Computed values

formula; space group; case; functional; remark; smallest-magnitude principal value of the ¹⁷O hyperfine tensor [MHz]; principal component of A(¹⁷O) with the second-largest magnitude [MHz]; principal component of A(¹⁷O) with the largest absolute value [MHz]; core-polarization contribution to the ¹⁷O isotropic hyperfine coupling constant [MHz]
α-quartz silicon dioxide; P3_221; Al–H defect pair (Al_Si–H_i), charge +1, spin 1/2, about C1 symmetry, nucleus: O with 2 Si at 1.60 to 1.63 Å, 2.54 Å from the atom with the most spin; HSE06; HSE06, which gave the structure, may spread the hole too far; 2.91; 3.04; -43.9; 12.9
IGZO; P2/m; Zn monovacancy (VZn), Ga and Zn ordered in rows, charge -1, spin 1/2, about Cs symmetry, nucleus: O with 2 Ga at 1.84 Å and 1 Zn at 2.16 Å, 3.06 Å from the atom with the most spin; HSE06; this charge is never the stable one; -0.17; -0.17; -15.8; 4.27
monoclinic gallia; -; N in an interstitial position (N_i), charge 0, spin 1/2, about C1 symmetry, nucleus: O with 3 Ga at 1.83 to 1.94 Å, 2.88 Å from the atom with the most spin; HSE06; -; -3.22; -3.34; -9.51; 1.44
bixbyite In2O3; Ia-3; Mg on In's site next to a vacancy of In, charge 0, spin 1, on the In site with 6 O at a mean 2.18 Å and the In site with 6 O at a mean 2.19 Å, about C1 symmetry, nucleus: O with 3 In at 2.06 to 2.15 Å, 3.61 Å from the atom with the most spin; HSE06; -; -0.06; -0.24; -7.48; 1.90
m-hafnium dioxide; -; Si–O defect pair (Si_Hf–O_i), charge +1, spin 1/2, about C1 symmetry, nucleus: O with 3 Hf at 2.04 to 2.10 Å, 2.51 Å from the atom with the most spin; HSE06; -; 0.94; 1.39; -10.9; 2.96
monoclinic ZrO2; P21/c; Al on Zr's site, charge +1, spin 1, about C1 symmetry, nucleus: O with 1 Al at 1.98 Å and 3 Zr at 2.20 to 2.64 Å, 3.05 Å from the atom with the most spin; HSE06; a lower, rearranged state exists; -0.22; -0.89; -21.6; 6.04
theta-aluminium oxide; -; Al monovacancy (VAl), charge +2, spin 3/2, on the Al site with 4 O at a mean 1.77 Å, about C1 symmetry, nucleus: O with 2 Al at 1.90 Å, with the most spin; HSE06; "a lower, rearranged state exists; the state is in doubt; the ground state is unsure"; 29.0; 29.6; -104; 37.5
4H-SiC; P63mc; N on C's site next to interstitial O, 4H polytype, charge 0, spin 1/2, on the quasi-cubic site of C, about Cs symmetry, nucleus: O with 1 C at 1.41 Å and 2 Si at 1.62 to 2.07 Å, part of the defect, 1.62 Å from the atom with the most spin; HSE06; this charge is never the stable one; -15.4; -15.9; -16.3; -0.31